DFT results

According to HSE06, Co3GeSi3 [No. 8] has a density of states within about 0.4 eV of the Fermi level of 0.410 states/eV per atom.
At the r²SCAN+SOC level, Zr4IrPt7Ag4 [C2/m] (close pair) shows a density of states within about 0.4 eV of the Fermi level of 0.370 states/eV per atom.
At the HSE06 level, Nb3Ni8Rh4W [No. 139] shows a density of states within about 0.4 eV of the Fermi level of 0.568 states/eV per atom and an energy of mixing from WRhNi2 and NbRhNi2 in the P4/mmm structure of 5.993 meV/atom.
According to PBEsol, Pt_Cu in AgCu2Ga2 [No. 127] (1 in 12) has a density of states within about 0.4 eV of the Fermi level of 0.220 states/eV per atom.